r2SCAN+rVV10 run on MFM capacitor of o-phase (Pca21) Hf0.5Zr0.5O2 (001) with its HfN(001) top and bottom electrodes shorted, 8 cation planes thick, ordered alloy, rock-salt HfN strained to fit the film, abrupt single-domain model, polarization counted from cubic fluorite, planes counted from the interface that the polarization points away from (remark: not checked against measurements; the film became distorted at an interface) finished: mean cation Bader charge in cation plane 1 = 2.59 e, mean cation Bader charge in cation plane 2 = 2.67 e, mean cation Bader charge in cation plane 3 = 2.67 e, mean cation Bader charge in cation plane 4 = 2.67 e, mean cation Bader charge in cation plane 5 = 2.67 e, mean cation Bader charge in cation plane 6 = 2.67 e
r2SCAN+rVV10 run on a shorted capacitor of tetragonal (P42/nmc) ZrO2 (100) between RuAl(110) electrodes, 8 cation planes thick, clamped to the polar phase's lattice, pseudocubic indices, fourfold axis in the plane along the polar phase's long axis, CsCl-type RuAl strained to fit the film, abrupt single-domain model, planes counted from an interface, mean of both sides (remark: not checked against measurements) finished: mean cation Bader charge in cation plane 1 = 2.42 e, mean cation Bader charge in cation plane 2 = 2.67 e, mean cation Bader charge in cation plane 3 = 2.68 e, mean cation Bader charge in cation plane 4 = 2.68 e